- ordered TlI0.5Cl0.5 [No. 6]: HSE06 theoretical E_gap 2.36 eV
- GaAl3P3Sb [Amm2]: r²SCAN+SOC volume per atom 22.5 Å3/atom